inward diffusion of N at the Rh(100) surface, the most weakly bound atom of an adsorbed layer of 5.2 N atoms/nm² (3 per cell), with the others left on the surface, from its most stable site up to 2.15 Å deep to that 2.15 to 4.3 Å deep by rev-vdW-DF2 + harmonic transition-state theory (remark: not checked against measurements) -> decadic logarithm of the 200 °C rate coefficient in s⁻¹ -7.2, decadic logarithm of the 300 °C rate coefficient in s⁻¹ -3.6, decadic logarithm of the 400 °C rate coefficient in s⁻¹ -1.1
in-diffusion of N at Si/Ti-terminated C54-TiSi2(131), axes a < b < c, the most weakly bound atom of an adsorbed layer of 9.5 N atoms/nm² (7 per cell), with the others left on the surface, from its most stable site on the surface to that up to 2.15 Å deep by r²SCAN+rVV10 + harmonic transition-state theory on rescaled rev-vdW-DF2 geometries and vibrations (remark: not checked against measurements; the layer reconstructs the surface, and other reconstructions may be lower; a lower route may have been missed) -> decadic logarithm of the 200 °C rate coefficient in s⁻¹ -6.8, decadic logarithm of the 300 °C rate coefficient in s⁻¹ -3.3, decadic logarithm of the 400 °C rate coefficient in s⁻¹ -0.9